[r2SCAN+rVV10] polar Pca2₁ phase of Hf₀.₅Zr₀.₅O₂ with 3.12 cat.% Zn and compensating vacancies on 1.56% of O sites, ε = 0% (biaxial), (111) film, Zr₁₆Hf₁₅ZnO₆₃ SQS supercell, uniform P reversal, spacer and polar layers trading places: V_TS per cation = 33.65 Å^3, computed energy gap (at the transition state) = 4.3 eV
[r2SCAN+rVV10] wurtzite AlN in which Hf replaces 2.08% of the cations and C replaces 2.08% of the anions, stress-free, one Al₄₇HfCN₄₇ SQS, most favourable unconstrained ferroelectric reversal path identified in a cell of 48 f.u.: V_TS per cation = 21.32 Å^3, (c/a)_TS = 1.603, computed energy gap (at the transition state) = 4.1 eV
[r2SCAN+rVV10] polar Pca2₁ phase of Hf₀.₅Zr₀.₅O₂ with 12.5 cat.% Ti, film orientation (111), -2% biaxial strain, Hf₁₄Zr₁₄Ti₄O₆₄ simulation cell, one quasi-random structure: average volume per cation = 32.11 Å^3, d_polar, anion average, referenced to fluorite sites = 0.300 Å, mean in-plane stress (tensile positive) = -8.2 GPa
[r2SCAN+rVV10] layered hexagonal AlN alloyed with Mg and Sn (25% and 25% of the cation sublattice, respectively), flat layers imposed, relaxed lattice parameters and positions (zero stress), one Al₂₄Mg₁₂Sn₁₂N₄₈ SQS, no configurational averaging: average volume per cation = 22.74 Å^3, c-to-a ratio = 1.269
[r2SCAN+rVV10] Cr-doped wurtzite GaN with Cr on 25% of cation sites, relaxed lattice parameters and positions (zero stress), one Ga₃₆Cr₁₂N₄₈ SQS, no configurational averaging: average volume per cation = 22.75 Å^3, c-to-a ratio = 1.616, mean wurtzite u value = 0.3782, M_tot per cell (spin only, FM start) = 36 Bohr magnetons
[r2SCAN+rVV10] zinc blende Zn0.67Mg0.33O with Ca on 16.7% of the cation sites, stress-free, one quasi-random Zn24Mg16Ca8O48 cell: average volume per cation = 24.99 Å^3
[r2SCAN+rVV10] wurtzite AlN with Mg on 16.7% of the cation sites and Zr on 16.7% of the cation sites, (0001) film at -1% biaxial strain, one quasi-random Al32Mg8Zr8N48 cell, lowest unconstrained path found for polarization reversal in 48 formula units: V_TS per cation = 22.94 Å^3, (c/a)_TS = 1.600, computed energy gap (at the transition state) = 2.3 eV
[r2SCAN+rVV10] Y/F co-substituted polar orthorhombic Hf₀.₅Zr₀.₅O₂, Y at 3.12% of the cation sublattice and F at 1.56% of the anion sublattice, relaxed lattice parameters and positions (zero stress), one Zr₁₆Hf₁₅YO₆₃F SQS, no configurational averaging: average volume per cation = 33.70 Å^3, d_polar, anion average, referenced to fluorite sites = 0.286 Å